Q: What does HSE06 on r²SCAN geometries give for an O atom (bonded to 4 In at 2.13 to 2.23 Å) in amorphous ternary oxide containing indium and gallium in a mole ratio of 2 to 1 (melt-quench model no. 8, without defects) (remark: such values missed their lab check; a learned potential made the glass)?
A: The ¹⁷O QCC (C_Q) is -1.60 MHz.

Task: estimate the r²SCAN+rVV10 result for polar orthorhombic (Pca21) Hf0.5Zr0.5O2 with Ce on 12.5% of the cation sites ((001) film at +2% biaxial strain, one quasi-random Hf14Zr14Ce4O64 cell, uniform polarization reversal with oxygen crossing the cation planes, through Pbcm) (remark: this method missed its lab check; real films switch at far lower fields).
Answer: homogeneous-switching coercive field from the path's steepest slope, forward 13.9 MV/cm and theoretical intrinsic coercivity from the steepest slope of the polarization-reversal path, backward 13.8 MV/cm

Task: estimate the r²SCAN with HSE06 band edges result for interstitial N in ZrSiO4 (I41/amd) (remark: a lower state may be missing; such peaks were too low in GaN).
Answer: emission maximum assuming radiative electron capture by a center of charge 0 1.88 eV

Q: What does transition-state theory with Eckart tunneling on PBE0-D3(BJ)//ωB97X-D3(BJ) give for the gas-phase protolysis WBr4F + HF → WBr3F2 + HBr (remark: the same calculation in ωB97M-V missed its lab check on rates; strong spin-orbit coupling is left out)?
A: The log₁₀[k<sub>∞</sub>(100 °C)/(cm³ molec⁻¹ s⁻¹)] is -15.0, the log₁₀[k<sub>∞</sub>(200 °C)/(cm³ molec⁻¹ s⁻¹)] is -14.6, the log₁₀[k<sub>∞</sub>(300 °C)/(cm³ molec⁻¹ s⁻¹)] is -14.3 and the log₁₀[k<sub>∞</sub>(400 °C)/(cm³ molec⁻¹ s⁻¹)] is -14.0.

Task: estimate the harmonic transition-state theory on rev-vdW-DF2 result for the reaction Si3H8* → SiH3SiH2* + SiH3* on Si-terminated NbSi2(10-12) precovered with 5.2 I per nm² (1.53 nm² cell) (remark: this method missed its lab check on clean surfaces' barriers; the layer rearranges into a higher form than its reference, and a lower one may exist; an adsorbed state may be short-lived; DFT didn't follow the whole path).
Answer: log10 of the reverse rate coefficient in s⁻¹ per surface site at 300 °C, for unit coverages of the reacting species -2.9

Task: estimate the RPBE on r²SCAN geometries result for one impact of a neutral 5 eV Cl atom on fluorinated monoclinic HfO2(-111), with 18.3 F per nm² (incident along the normal, aimed at a point 0.1 Å from the highest Hf atom, on a line that passes 0.54 Å from F 1.8 Å above the top and 0.10 Å from Hf at the top, slab at 0 K, at the moment of the greatest force on the projectile) (remark: not checked against measurements; one trajectory, not a mean).
Answer: potential energy V (zero for the slab at rest with the projectile far away) 2.39 eV

Task: estimate the rev-vdW-DF2 result for Al(C<sub>2</sub>H<sub>5</sub>)F* dissociation to AlF* + C<sub>2</sub>H<sub>5</sub>* on NiAl(100)-Al.
Answer: Al–C distance in the transition state, breaking bond 2.92 Å, modulus of the imaginary harmonic frequency of the transition structure on a rigid slab 41 cm^-1, Q<sub>ads</sub>^TS (Bader, net) -1.08 e and ZPE correction to E<sub>a</sub>,fwd -0.03 eV

Q: What does LDA on r²SCAN+rVV10 geometries give for a capacitor stack at 0 V (film: wurtzite ZnO (0001), both electrodes: N-terminated MoN (0001)) (8 cation layers thick, NiAs-type MoN strained to match the film, abrupt interfaces, single domain) (remark: the same calculation in HSE06 missed its lab check; an electrode reconstructed; carriers spilled into the film in r2SCAN+rVV10, so barriers and fields reflect a pinned band edge, not the interface)?
A: The electron Schottky barrier height with polarization pointing away from the interface is 0.98 eV, the φ<sub>Bn</sub> at the interface where P points from the film into the electrode is 0.47 eV, the E<sub>F</sub> − E<sub>V</sub> at the interface that the polarisation points away from is -0.22 eV and the Φ<sub>p</sub> (P pointing toward the interface) is 0.30 eV.

Task: estimate the transition-state theory on rev-vdW-DF2//r²SCAN+rVV10 result for the reaction Sb(CH3)3(g) → Sb(CH3)2* + CH3* (dissociative adsorption; Sb(CH3)2 goes to the As atom and CH3 to the Al atom) at two bonded surface atoms (bare Al and bare As) on bare AlAs(110) (computational cell spanning 1.36 nm^2) (remark: r2SCAN+rVV10 missed its lab check on barriers; a higher saddle may lie on the way).
Answer: decadic logarithm of the rate of passage over the barrier (s⁻¹ per empty site) starting from gas at 1 Torr and 400 °C -1.8, decadic logarithm of the rate of passage over the barrier (s⁻¹ per empty site) starting from gas at 1 Torr and 550 °C -1.2, decadic logarithm of the rate of passage over the barrier (s⁻¹ per empty site) starting from gas at 1 Torr and 700 °C -0.8, log10 of the first-order rate constant in s⁻¹ for barrier crossing from the adsorbed state at 400 °C 2.6, log10 of the first-order rate constant in s⁻¹ for barrier crossing from the adsorbed state at 550 °C 4.6 and log10 of the first-order rate constant in s⁻¹ for barrier crossing from the adsorbed state at 700 °C 5.9

Task: estimate the HSE06 ΔSCF result for an Al atom (bonded to 5 O at 1.74 to 2.03 Å; 3.8 Å from the defect's centre; 1.4 Å into the amorphous Al2O3 from the interface) at an O vacancy with 2 N in place of 2 O beside it (charge +4; 0.9 Å into the amorphous Al2O3 from the interface) in a stack of amorphous-Al<sub>2</sub>O<sub>3</sub>/bixbyite-In<sub>2</sub>O<sub>3</sub>(001) stack (remark: atoms' shifts narrowly missed their lab check; one small model of the interface; includes a wider rearrangement of the stack; atoms move off their sites; the frozen core made Al's shifts 12% off in test molecules).
Answer: Al 2p core-level shift relative to the same atom in the defect-free structure 1.38 eV

Task: estimate the rev-vdW-DF2//r²SCAN+rVV10 result for the reaction O-SnBr3* + H2O → O-SnBr2(OH)* + HBr (co-reactant's ligand exchange; following O-H* + SnBr4 → O-SnBr3* + HBr; the grafted Sn is bonded to three O of the surface) on OH-covered a-InGaZnO<sub>4</sub> with 6.9 OH nm⁻² (1.16 nm² simulation cell) (remark: not checked against measurements; one patch of a glass that a learned potential made).
Answer: adsorption energy before reaction, E(adsorbed) − E(separated) -0.96 eV and reaction energy ΔE, separated reactants → separated products, at the most favorable site found 0.31 eV

Q: What does r2SCAN meta-GGA give for cubic TaN (tantalum nitride) (Fm-3m) (remark: not checked against measurements)?
A: The area-normalized bulk ballistic conductance G<sub>bal</sub>/A along [001] at 300 K is 1.49 ×10¹⁵ S/m².

Q: What does harmonic transition-state theory on optB88-vdW//rev-vdW-DF2 give for AlClI<sub>2</sub>* → AlI<sub>2</sub>* + Cl* on Al/Cu-terminated θ-CuAl<sub>2</sub>(101) (remark: the same calculation in rev-vdW-DF2 missed its lab check on barriers)?
A: The log10 of the forward rate constant in s⁻¹ at 200 °C is 11.0, the log10 of the forward rate constant in s⁻¹ at 300 °C is 11.2, the log10 of the forward rate constant in s⁻¹ at 400 °C is 11.4, the log10 of the reverse rate coefficient in s⁻¹ per surface site at 300 °C, for unit coverages of the reacting species is 12.3 and the common logarithm of the reaction probability per molecule striking the surface from the gas at 300 °C is 0.0.

Task: estimate the RPBE-D3//r²SCAN+rVV10 result for EtOH adsorbed on hydroxylated monoclinic ZrO2(-111), with 2.3 terminal OH, 2.3 bridging OH and 2.3 H2O per nm² (coverage 0.75 × 10¹⁴ cm⁻², molecular state) (remark: not checked against measurements).
Answer: adsorption energy E<sub>ads</sub> (negative = exothermic) -0.95 eV

Q: What does RPBE at r²SCAN's lattice give for an As<sub>Ga</sub>-Be<sub>Ga</sub> pair in ZB GaAs (Cs-symmetric defect, net charge +1)?
A: The average distance between the defect Be and its 4 neighbouring As atoms in a supercell of 64 lattice sites sampled at a single k-point is 2.267 Å.

Task: estimate the ωB97X-D3(BJ) result for gaseous SbCl2(NEt2)⁻ (doublet, anion of: dichloro(diethylamido)antimony).
Answer: energy of zero-point vibrations 3.830 eV

Q: What does DLPNO-CCSD(T)/CBS//B3LYP-D4 plus ωB97M-V/SMD solvation give for the aqueous cleavage of the Si-C bond of SiF3-CH=CH2 (a cluster model of a low-k film, as made or after a plasma) by F⁻ (3 further explicit waters, etchant at 1 mol/L, an alternative to the lowest path found, associative path) (remark: this method missed its lab check; rough, as a constrained structure stands in for a saddle)?
A: The ΔG‡(25 °C, largest rise from reactants or any earlier minimum) is 127.1 kJ/mol.

Q: What does B3LYP-D4/C-PCM with no outer waters give for [Pt(C<sub>2</sub>H<sub>7</sub>NO)<sub>2</sub>]2+ (solvent: water) (square planar, singlet, ligand bound by 2 alcohol OH and 2 amine N, protonated at coordinated alcohol O ×2; ligand, in any protonation state: ethanolamine)?
A: The highest harmonic frequency is 3727 cm^-1.

Q: What does PBEsol ΔSCF on r²SCAN+rVV10 geometries give for an Al atom (in C2H5Al; bonded to 2 C, and to 2 O of the surface) of the adsorbed product of the step O-AlMe2* + O → O-AlMe(CH2)* + OH (earlier: AlMe3 monomer binds at O-H and loses Me as CH4) on hydroxyl-terminated α-Al<sub>2</sub>O<sub>3</sub>(0001) at a bridging OH coverage of 15.3 nm⁻² (adsorbate coverage of 0.73 per nm²) (remark: not checked against measurements; the product may have lower forms)?
A: The Al 2p3/2 binding energy shift relative to Al bonded to 3 C in gas-phase trimethylaluminum is -2.17 eV.

Task: estimate the r2SCAN meta-GGA result for a single quintuple layer of AlGaTe<sub>3</sub> in the α-In<sub>2</sub>Se<sub>3</sub> type with Te-Al-Te-Ga-Te atomic sheets from the bottom (the polar form is the one with its fourfold metal below, in a form with one fourfold metal, as in the reversed form, but sheared, on its own relaxed lattice) (remark: not checked against measurements; the gap closes away from the polar form, so it's sensitive to the k-mesh; the polar form is unstable).
Answer: total energy minus that of the polar structure -256.85 meV per 5-atom cell

Q: What does rev-vdW-DF2 give for OH on the bare rhenium (0001) surface (coverage 0.95 × 10¹⁴ cm⁻², molecular state) (remark: the same calculation in r2SCAN+rVV10 missed its lab check)?
A: The adsorption energy E<sub>ads</sub> (negative = exothermic) is -3.90 eV.

Task: estimate the PW6B95-D3(BJ)//ωB97X-D3(BJ) result for the exchange reaction BCl(CH<sub>3</sub>)<sub>2</sub>(g) + Al(CH<sub>3</sub>)<sub>3</sub>(g) → B(CH<sub>3</sub>)<sub>3</sub>(g) + Al(CH<sub>3</sub>)<sub>2</sub>Cl(g) (remark: not checked against measurements).
Answer: ΔH of reaction at 298 K -75.7 kJ/mol

Task: estimate the HSE06+rVV10 on r²SCAN+rVV10 geometries result for one Cs atom on free-standing monolayer 1H-MoS2 with a 21.8° tilt boundary of pentagons and heptagons, with S-S bonds (where it lands, in a periodic sheet of 120 atoms) (remark: the cell has a second, opposite boundary; the spin state depends on the k-mesh).
Answer: HOMO energy relative to the vacuum level on the atom's side -5.03 eV and lowest unoccupied molecular orbital (LUMO) energy with respect to the vacuum on the atom's side of the sheet -4.66 eV

Task: estimate the r²SCAN with a full core hole result for an O atom (neighbours Zn at 1.97 Å (which has 4 O), In at 2.15 Å (4 O), In at 2.22 Å (6 O), In at 2.34 Å (6 O); 2.69 Å from the defect) at an O vacancy (charge +2; the missing O was bonded to 3 In; nearest metals In at 2.0 Å, In at 2.5 Å, In at 3.4 Å, In at 3.5 Å and In at 3.7 Å) in amorphous ternary oxide containing indium and zinc in a mole ratio of 2 to 1 (1 eV broadening, energies calibrated against the measured ZnO peak) (remark: not checked against measurements; a learned potential made the glass).
Answer: O K-edge XAS peak cross-section (1st of 2 peaks) 1.06 Mb and peak absorption cross section at the oxygen K edge (2nd peak out of 2) 0.72 Mb

Q: What does r2SCAN meta-GGA give for Al diffusion via vacancies in cubic RuSi (ruthenium silicide) (Pm-3m) (replacing silicon, with a silicon-site vacancy as its partner) (remark: not checked against measurements)?
A: The solute–vacancy binding energy (positive = attractive) is -0.15 eV.

Task: estimate the HSE06 hybrid DFT result for Mg on Hf's site next to Ta on Hf's site in HfZrO4 (Pc) (polar orthorhombic phase, Hf and Zr in alternate (001) planes, charge 0, spin 1/2, about C1 symmetry, nucleus: Mg with 6 O at 2.08 to 2.29 Å, part of the defect, 2.1 Å from the atom with the most spin) (remark: the isotropic part lacks core polarization).
Answer: isotropic hyperfine constant a(²⁵Mg) 2.76 MHz and b(²⁵Mg) = (A∥ − a)/2 -0.25 MHz

Q: What does LAK on r²SCAN geometries give for an O atom (bonded to 2 In and 2 Zn; 3.30 Å from the defect) at interstitial H (charge +1; as a hydroxyl; nearest metals Ga at 2.5 Å, In at 2.5 Å, Ga at 2.8 Å, Zn at 2.9 Å and In at 2.9 Å) in amorphous In-Ga-Zn-O (In:Ga:Zn = 2:1:3) (remark: such values missed their lab check; a learned potential made the glass)?
A: The ¹⁷O QCC (C_Q) is -2.46 MHz.

Task: estimate the HSE06 hybrid DFT result for an Y<sub>Hf</sub>-Y<sub>Hf</sub> pair in hafnon (HfSiO<sub>4</sub>) (minimum-energy configuration at every charge state) (remark: the supercell may bias an open shell's anisotropy; not checked against measurements).
Answer: change in charged-state formation energy at E<sub>F</sub> = VBM, q = -1, hydrostatic ΔV/V = -1.5% 402 meV, change in charged-state formation energy at E<sub>F</sub> = VBM, q = -1, hydrostatic ΔV/V = +1.5% -400 meV, change in defect formation energy at -2% biaxial strain in the (001) plane for charge state -1, with the Fermi level at the VBM 740 meV, change in defect formation energy at +2% biaxial strain in the (001) plane for charge state -1, with the Fermi level at the VBM -707 meV, ΔE<sub>form</sub> (-1% strain, uniaxial stress ∥ [100], q = -1, E<sub>F</sub> at VBM, most stable orientation) 160 meV and ΔE<sub>form</sub> (+1% strain, uniaxial stress ∥ [100], q = -1, E<sub>F</sub> at VBM, most stable orientation) -191 meV

Q: What does PBEsol on r²SCAN+rVV10 geometries give for the short-circuited TiN(111)/Pca2_1-Hf<sub>0.5</sub>Zr<sub>0.5</sub>O<sub>2</sub>(001)/TiN(111) heterostructure with each electrode terminated by its Ti plane (8 cation planes thick, ordered alloy, rock-salt TiN strained to fit the film, abrupt single-domain model, polarization counted from cubic fluorite, with Ti in place of all the outermost cations at its top interface, polarized away from the top interface) (remark: not checked against measurements; the film became distorted at an interface; the reference film became distorted at an interface)?
A: The change in electron barrier height at the top interface relative to the stoichiometric interface is 0.34 eV.

Task: estimate the r²SCAN with a full core hole result for an O atom (neighbours Zn at 1.96 Å (which has 4 O), Zn at 2.00 Å (4 O), Zn at 2.12 Å (4 O), In at 2.24 Å (6 O)) in amorphous In-Zn oxide (In:Zn = 1:5) (defect-free, quenched sample 6, 1 eV broadening, energy scale calibrated to ZnO's measured peak) (remark: not checked against measurements; a learned potential made the glass).
Answer: O K-edge XAS peak cross-section (1st of 2 peaks) 0.82 Mb and peak absorption cross section at the oxygen K edge (2nd peak out of 2) 0.99 Mb

Task: estimate the LAK on r²SCAN geometries result for a Zn atom (bonded to 4 O; 3.95 Å from the defect) at an O vacancy holding one H (charge +1; as H on metal; the missing O was bonded to 3 In and 1 Zn; nearest metals In at 2.0 Å, In at 2.3 Å, Zn at 2.6 Å, In at 2.7 Å and In at 3.6 Å) in amorphous In-Zn oxide (In:Zn = 1:3) (remark: such values missed their lab check; a learned potential made the glass).
Answer: C_Q (e²qQ/h) of ⁶⁷Zn 26.8 MHz

Task: estimate the r²SCAN+rVV10 result for the reaction La-O + H2 → La-H + H-O of one molecule with one La-O bond in La<sub>2</sub>O<sub>3</sub> (amorphous) (at one 2.39 Å bond picked for a low transition state and for a low product, with the attacked La bonded to 6 O, and the leaving O to 3 La at angles of 105° and 106° to the bond, at the transition state) (remark: a learned potential made the glass; the attacked bond doesn't fully break).
Answer: imaginary frequency (rest of the glass fixed) 428 cm^-1, La–O distance (attacked atom to leaving atom) 2.51 Å, r(La_attacked–H_mol) for the molecule's attacking atom 2.55 Å, H–H separation between the attacking and transferring atoms of the molecule 0.89 Å and distance between the leaving O and the transferred H 1.46 Å